{"formula": "gaseous Ta(NH2)4⁻", "case": "singlet, anion of: tetraamidotantalum", "xc": "ωB97X-D3(BJ)", "remark": "the ion is at best metastable", "zero-point energy [eV]": 2.638}
{"formula": "gaseous CH3I⁻", "case": "doublet, in loosely held pieces, anion of: iodomethane", "xc": "ωB97X-D3(BJ)", "zero-point energy [eV]": 0.833, "lowest harmonic wavenumber [cm-1]": 75, "highest harmonic wavenumber [cm-1]": 3285}
{"formula": "gaseous Si2H3⁺", "case": "singlet, cation of: disilenyl radical", "xc": "ωB97X-D3(BJ)", "zero-point energy [eV]": 0.591, "lowest harmonic wavenumber [cm-1]": 276, "highest harmonic wavenumber [cm-1]": 2291}
{"formula": "gaseous SiHMe(OEt)⁺", "case": "singlet, cation of: ethoxohydrido(methyl)silicon", "xc": "ωB97X-D3(BJ)", "zero-point energy [eV]": 3.181}
{"formula": "gaseous SbBr⁺", "case": "doublet, cation of: antimony monobromide", "xc": "ωB97X-D3(BJ)", "zero-point energy [eV]": 0.021, "harmonic wavenumber [cm-1]": 335}
{"formula": "gaseous PhNHMe⁺", "case": "doublet, cation of: N-methylaniline", "xc": "ωB97X-D3(BJ)", "zero-point energy [eV]": 4.004}
{"formula": "gaseous PdOBr", "case": "name: bromooxopalladium", "xc": "ωB97X-D3(BJ)", "zero-point energy [eV]": 0.075}
{"formula": "gaseous TiCl3(OH)⁻", "case": "doublet, anion of: trichloro(hydroxo)titanium", "xc": "ωB97X-D3(BJ)", "zero-point energy [eV]": 0.438, "lowest harmonic wavenumber [cm-1]": 82, "highest harmonic wavenumber [cm-1]": 3905}
{"formula": "gaseous IrH(CO)4", "case": "name: tetracarbonylhydridoiridium", "xc": "ωB97X-D3(BJ)", "zero-point energy [eV]": 1.127}
{"formula": "gaseous Mo(NtBu)Me⁻", "case": "triplet, anion of: (tert-butylimido)(methyl)molybdenum", "xc": "ωB97X-D3(BJ)", "zero-point energy [eV]": 4.332}
{"formula": "gaseous SbBr⁻", "case": "doublet, anion of: antimony monobromide", "xc": "ωB97X-D3(BJ)", "zero-point energy [eV]": 0.013, "harmonic wavenumber [cm-1]": 215}
{"formula": "gaseous Rh(OAc)3⁺", "case": "doublet, cation of: tris(acetato)rhodium", "xc": "ωB97X-D3(BJ)", "zero-point energy [eV]": 4.276}
{"formula": "gaseous ZnEt(OMe)⁺", "case": "doublet, cation of: ethyl(methoxo)zinc", "xc": "ωB97X-D3(BJ)", "zero-point energy [eV]": 2.821}
{"formula": "gaseous TiCp(NH2)⁺", "case": "doublet, cation of: amido(cyclopentadienyl)titanium", "xc": "ωB97X-D3(BJ)", "zero-point energy [eV]": 2.976}
{"formula": "gaseous MoCp(NO)⁻", "case": "quartet, anion of: (cyclopentadienyl)(nitrosyl)molybdenum", "xc": "ωB97X-D3(BJ)", "zero-point energy [eV]": 2.451}
{"formula": "gaseous SnMe3(tBu)⁺", "case": "doublet, cation of: (tert-butyl)trimethyltin", "xc": "ωB97X-D3(BJ)", "zero-point energy [eV]": 6.247}
{"formula": "gaseous Fe(OAc)2⁻", "case": "quartet, rearranged, anion of: bis(acetato)iron", "xc": "ωB97X-D3(BJ)", "zero-point energy [eV]": 2.760}
{"formula": "gaseous CrO2Me2⁻", "case": "doublet, anion of: dimethyldioxochromium", "xc": "ωB97X-D3(BJ)", "zero-point energy [eV]": 2.103}
{"formula": "gaseous Mg(allyl)2⁻", "case": "doublet, rearranged, anion of: bis(allyl)magnesium", "xc": "ωB97X-D3(BJ)", "zero-point energy [eV]": 3.706}
{"formula": "gaseous BF3(PMe3)", "case": "name: trifluoro(trimethylphosphine)boron", "xc": "ωB97X-D3(BJ)", "zero-point energy [eV]": 3.471}
{"formula": "gaseous GeCl3(OPh)⁻", "case": "doublet, anion of: trichloro(phenoxy)germane", "xc": "ωB97X-D3(BJ)", "zero-point energy [eV]": 2.677}
{"formula": "gaseous Al(tBu)Cl2⁻", "case": "doublet, anion of: (tert-butyl)dichloroaluminium", "xc": "ωB97X-D3(BJ)", "zero-point energy [eV]": 3.362}
{"formula": "gaseous GeH2(OH2)⁻", "case": "doublet, in loosely held pieces, anion of: aquadihydridogermanium", "xc": "ωB97X-D3(BJ)", "zero-point energy [eV]": 0.942, "lowest harmonic wavenumber [cm-1]": 91, "highest harmonic wavenumber [cm-1]": 3801}
{"formula": "gaseous InMe2(AsH3)⁻", "case": "singlet, anion of: (arsine)dimethylindium", "xc": "ωB97X-D3(BJ)", "zero-point energy [eV]": 2.482}
{"formula": "gaseous NbF5(C2H4)⁺", "case": "doublet, in loosely held pieces, cation of: (ethylene)pentafluoroniobium", "xc": "ωB97X-D3(BJ)", "remark": "DFT may falsely share the charge between the ion's pieces", "zero-point energy [eV]": 1.731}
{"formula": "gaseous SiCl2(OMe2)⁻", "case": "doublet, in loosely held pieces, anion of: dichloro(dimethyl ether)silicon", "xc": "ωB97X-D3(BJ)", "zero-point energy [eV]": 2.263}
{"formula": "gaseous BMe2(NHMe)⁺", "case": "doublet, cation of: dimethyl(methylamino)borane", "xc": "ωB97X-D3(BJ)", "zero-point energy [eV]": 3.541}
{"formula": "gaseous IrH(PF3)4⁺", "case": "doublet, cation of: hydridotetrakis(trifluorophosphine)iridium", "xc": "ωB97X-D3(BJ)", "zero-point energy [eV]": 1.456}
{"formula": "gaseous ZnMe2(NH3)", "case": "name: amminedimethylzinc", "xc": "ωB97X-D3(BJ)", "zero-point energy [eV]": 2.919}
{"formula": "gaseous TiMeCl⁻", "case": "doublet, anion of: chloro(methyl)titanium", "xc": "ωB97X-D3(BJ)", "remark": "a ground state's spin is unsure", "zero-point energy [eV]": 0.905, "lowest harmonic wavenumber [cm-1]": 47, "highest harmonic wavenumber [cm-1]": 3083}
{"formula": "gaseous YCl3(PH3)⁻", "case": "doublet, anion of: trichloro(phosphine)yttrium", "xc": "ωB97X-D3(BJ)", "zero-point energy [eV]": 0.791, "lowest harmonic wavenumber [cm-1]": 34, "highest harmonic wavenumber [cm-1]": 2496}
{"formula": "gaseous SiF3(NiPr2)⁺", "case": "doublet, cation of: (diisopropylamino)trifluorosilane", "xc": "ωB97X-D3(BJ)", "zero-point energy [eV]": 5.619}